First-principles data

Formula & System & Theory & Remark & Result \\
\hline
amorphous InGaZnO4 cooled from the melt at 3 K/ps & Ga atom (bonded to 4 O; 3.17 Å from the defect) at an O vacancy holding two H (charge 0; as two H on metals; the missing O was bonded to 1 In, 1 Ga and 2 Zn; nearest metals Ga at 1.9 Å, Zn at 2.2 Å, In at 2.4 Å, Zn at 2.5 Å and Ga at 3.5 Å) & LAK on r²SCAN geometries & such values missed their lab check; a learned potential made the glass & ⁷¹Ga NMR quadrupolar coupling parameter C_Q 13.3 MHz \\
amorphous In-Ga-Zn oxide (In:Ga:Zn = 2:3:1) & Ga atom (bonded to 4 O at 1.83 to 1.86 Å) (the higher in coupling of 2 such), defect-free, quenched sample 1 & r²SCAN with semicore states & such values missed their lab check; a learned potential made the glass & ⁷¹Ga NMR quadrupolar coupling parameter C_Q 11.2 MHz \\
In-Ga-Zn oxide (amorphous, 1:3:6 metal atomic ratio) & Ga atom (bonded to 4 O at 1.84 to 1.93 Å), defect-free, quenched sample 3 & HSE06 on r²SCAN geometries & such values missed their lab check; a learned potential made the glass & ⁷¹Ga NMR quadrupolar coupling parameter C_Q 18.9 MHz \\
In-Ga-Zn oxide (amorphous, 1:3:2 metal atomic ratio) & Ga atom (bonded to 4 O; 3.98 Å from the defect) at interstitial H (charge -1; as H on metal; nearest metals Ga at 1.5 Å, Zn at 2.5 Å, In at 2.5 Å, Ga at 3.0 Å and Zn at 3.4 Å) & DFT (r2SCAN) & such values missed their lab check; a learned potential made the glass; usually not the lowest form at this charge & ⁷¹Ga NMR quadrupolar coupling parameter C_Q -15.3 MHz; electric field gradient asymmetry parameter 0.28 \\
Ga2O3 in the amorphous phase & Ga atom (bonded to 4 O; 3.07 Å from the defect) at an O vacancy holding two H (charge +2; as one H on metal and a hydroxyl; the missing O was bonded to 3 Ga; nearest metals Ga at 1.8 Å, Ga at 1.9 Å, Ga at 2.4 Å, Ga at 3.1 Å and Ga at 3.5 Å) & DFT (r2SCAN) & such values missed their lab check; a learned potential made the glass & ⁷¹Ga NMR quadrupolar coupling parameter C_Q 27.1 MHz; electric field gradient asymmetry parameter 0.42 \\
amorphous In-Ga-O with In:Ga = 1:1 & Ga atom (bonded to 4 O; 3.64 Å from the defect) at an O vacancy (charge +2; the missing O was bonded to 2 In and 1 Ga; nearest metals In at 2.1 Å, In at 2.4 Å, Ga at 2.6 Å, Ga at 3.6 Å and In at 3.7 Å) & LAK on r²SCAN geometries & such values missed their lab check; a learned potential made the glass; includes a lasting rearrangement of the glass & ⁷¹Ga NMR quadrupolar coupling parameter C_Q -7.9 MHz \\
amorphous Ga-Zn-O with Ga:Zn = 5:1 & Ga atom (bonded to 5 O; 3.93 Å from the defect) at an O vacancy holding two H (charge 0; as two H on metals; the missing O was bonded to 3 Ga; nearest metals Ga at 1.6 Å, Ga at 2.0 Å, Ga at 2.1 Å, Ga at 3.5 Å and Ga at 3.5 Å) & DFT (r2SCAN) & such values missed their lab check; a learned potential made the glass; the sign means little, as η is near 1 & ⁷¹Ga NMR quadrupolar coupling parameter C_Q -15.1 MHz; electric field gradient asymmetry parameter 0.96 \\
amorphous In-Ga-O with In:Ga = 1:5 & Ga atom (bonded to 5 O at 1.81 to 2.09 Å), defect-free, quenched sample 2 & DFT (r2SCAN) & such values missed their lab check; a learned potential made the glass & ⁷¹Ga NMR quadrupolar coupling parameter C_Q -25.1 MHz; electric field gradient asymmetry parameter 0.18 \\
amorphous In-Ga-Zn oxide (In:Ga:Zn = 1:2:1) & Ga atom (with a share of the trapped electrons; neighbours O at 1.84, 1.90 and 1.92 Å; nearest metal In at 2.67 Å; 1.55 Å from the defect) at an O vacancy holding one H (charge -1; as H on metal; the missing O was bonded to 2 In and 1 Ga; nearest metals Ga at 1.6 Å, In at 1.9 Å, In at 2.3 Å, In at 3.2 Å and Zn at 3.3 Å) & DFT (r2SCAN) & such values missed their lab check; a learned potential made the glass; metals trap two of the electrons, and in HSE06 such forms are almost never as stable as charge +1 & ⁷¹Ga NMR quadrupolar coupling parameter C_Q 18.1 MHz; electric field gradient asymmetry parameter 0.25 \\